First-principles data

Within DFT (r2SCAN), LaMg₃Co (P2₁/m, No. 11) is found to have an absorption of a small sphere in water (400 to 700 nm) of 16 μm²/μm³ and an absorption of a small sphere in water (700 to 1350 nm) of 4.4 μm²/μm³.

Within DFT (r2SCAN), LaYRu (P6̄2m, No. 189) is found to have an interband ε2 (3 eV) of 18 and an interband ε2 (5 eV) of 4.6.

Cs2VH4F10 (P21/c) was studied in r2SCAN+U, where its mean Bader charge (Cs) equals 0.96 e, its mean Bader charge (V) equals 2.44 e, its mean Bader charge (H) equals 0.75 e and its mean Bader charge (F) equals -0.74 e.

C12H11AgF3N3O3S2 (P-1) was studied in r2SCAN+rVV10, where its volume equals 10.7 Å³ per atom.

CsMgPuS₃ (Cmcm, No. 63) was studied in r2SCAN+rVV10, where its mean Bader basin volume (Cs) equals 38.6 Å³, its mean Bader basin volume (Mg) equals 6.0 Å³, its mean Bader basin volume (Pu) equals 20.7 Å³ and its mean Bader basin volume (S) equals 36.2 Å³.

Within hybrid DFT (HSE06), TlPdPuSe3 (Cmcm) is found to have a theoretical least direct gap of 0.40 eV.

TaPd9Sn2 (P4/mmm) was studied in DFT (r2SCAN), where its states at the Fermi level equals 0.26 per eV per atom.

PbTeS₃ (Pnma, No. 62) was studied in r2SCAN+rVV10, where its mean Bader basin volume (Pb) equals 24.5 Å³, its mean Bader basin volume (Te) equals 20.0 Å³ and its mean Bader basin volume (S) equals 26.1 Å³.